Simulation summary

Q: What does optB88-vdW//rev-vdW-DF2 give for the surface reaction CH₃NCH_ads → CH₃NC_ads + H_ads on single-crystal Rh(111) (remark: the same calculation in rev-vdW-DF2 missed its lab check)?
A: The activation barrier relative to the adsorbed reactant is 0.82 eV.

Task: estimate the r2SCAN+rVV10//rev-vdW-DF2 result for the reaction H2O* + O* → 2 OH* on Si-terminated C54-TiSi2(111) (remark: not checked against measurements).
Answer: ΔEr (each adsorbed species calculated separately) -0.29 eV